We ran LDA on the V_Al^0 defect (next to 4 As) in Al2Ga2PAs3 (Pm) (32-atom supercell, elemental reference states) (remark: doubtful: it includes the strain energy of another functional's geometry) and found that its formation energy is 4.16 eV.
We ran PBE on FeNiSn2 (P6/mmm) and found that its density of states within about 0.4 eV of the Fermi level is 0.693 states/eV per atom, its spin polarisation near the Fermi level is -12.16 % and its largest spin moment on one atom is 2.166 μB.
We ran PBEsol on the Sb_Si defect (site 2 of 2) in α-Si3N4 (site fraction 1/12) and found that its net spin moment of the cell is 1 μB and its largest spin moment on one atom is 0.202 μB.
When the Pb_Tl defect in NaTlIn2C2 (P-6m2) (site fraction 1/4) is calculated with optB88-vdW, the density of states within about 0.4 eV of the Fermi level is 0.279 states/eV per atom.
When the (010) surface plane of Al5GaSb6 (Cm) (thickness t = 6.6 Å) is calculated with r²SCAN, the ionization energy is 5.06 eV.
We ran HSE06@PBE on a neutral Al-on-In antisite (site 1 of 2) in In2GaAlN4 (Cm) (32-atom cell) and found that its theoretical widest gap near the Fermi level is 1.871 eV and its theoretical gap between filled and empty levels is 1.871 eV.
We ran WC on the (001) surface of Cu (Fm-3m) (14.3 Å film) (remark: doubtful: it includes the strain energy of another functional's geometry) and found that its surface energy is 1.81 J/m2. Measurements on Cu (Fm-3m) find a mean surface energy of 1.7 J/m² (approximate, solid-vapour).
We ran PBE on a neutral Mo vacancy (site 1 of 2) in MoN (P63/mmc) (32-atom cell) and found that its density of states within about 0.4 eV of the Fermi level is 0.408 states/eV per atom.